Simulation summary

r2SCAN, averaged at 300 K, over all directions run on Ca3PbSe4 (space group Pmmm) finished: mean hole mass = 0.40 mₑ